DFT results

With the study of doping limits (r²SCAN, against HSE06's band edges), we obtain for chalcopyrite ZnSnP2 (I-42d) an E_pin(p-type) − E_VBM of 0.00 eV and an n-type doping limit below the conduction band minimum of 0.19 eV.